{"formula": "ordered Al0.5Ga0.5Sb", "sg": "No. 115", "xc": "PBE", "mixing energy relative to GaSb and AlSb in the F-43m structure [meV per atom]": 3.271}